{"compound": "monoclinic InSbS", "space_group": "C2/m", "system": "sulfur vacancy (VS)", "method": "r2SCAN+rVV10 with HSE06 band edges", "E_ZPL (hole capture, initial charge -1) [eV]": 1.13, "Franck–Condon relaxation energy on hole trapping by the -1 charge state [eV]": 0.39, "average phonon energy ⟨ħω⟩ for hole trapping at a defect of charge -1 [meV]": 14, "lower bound on the Huang–Rhys factor S for hole capture in charge state -1": 27.5, "classical barrier for nonradiative hole capture in charge state -1 [eV]": 0.35, "photoluminescence peak energy for radiative recombination of a valence-band hole with the defect in charge state -1 [eV]": 0.74}